Simulation summary

We ran HSE06 on Ag3ScIn2Se6 [#12] and found that its excess enthalpy over a mechanical mixture of R-3m AgScSe2 and R-3m AgInSe2 is 15.62 meV/atom.